DFT-r2SCAN gives AgAu₃Zn₄ (R-3m, no. 166) (external pressure of 10 GPa) a ΔV/V of -6.383 %.